DFT (r2SCAN) predicts that ScHf2N3 (010) [No. 71] has an adsorption energy of whole H2 in r2SCAN of -0.10 eV.
DFT (r2SCAN) gives the (112) surface of Mn2AlSi [I4/mmm] an adsorption energy of whole H2 in r2SCAN of -0.13 eV.
DFT (r2SCAN) predicts that TbMgGa (11-21) [No. 189] has an adsorption energy of whole H2 in r2SCAN of -0.21 eV.
DFT (r2SCAN) gives Sc2BiO (001) [No. 129] an adsorption energy of whole H2 in r2SCAN of -0.17 eV.
DFT (r2SCAN) predicts that La2Cu2O5 (010) [No. 55] has an adsorption energy of whole H2 in r2SCAN of -0.10 eV.
DFT (r2SCAN) predicts that the (10-10) surface of C14 ZrAl2 [P63/mmc] has an adsorption energy of whole H2 in r2SCAN of -0.38 eV.
DFT (r2SCAN) predicts that the (101) surface of Y2Ir3Ge5 [Ibam] has an adsorption energy of whole H2 in r2SCAN of -0.23 eV.
DFT (r2SCAN) gives Sm2MgSe4 (310) [No. 227] an adsorption energy of whole H2 in r2SCAN of -0.19 eV.
DFT (r2SCAN) gives MgHg2Te3 (010) [No. 9] an adsorption energy of whole H2 in r2SCAN of -0.08 eV.
DFT (r2SCAN) predicts that Ce2Ni5C3 (001) [No. 127] has an adsorption energy of whole H2 in r2SCAN of -0.17 eV.
DFT (r2SCAN) predicts that CaRuO4 (-111) [No. 2] has an adsorption energy of whole H2 in r2SCAN of -0.14 eV.
DFT (r2SCAN) gives the (010) surface of M-type LuTaO4 [C2/c] an adsorption energy of whole H2 in r2SCAN of -0.10 eV.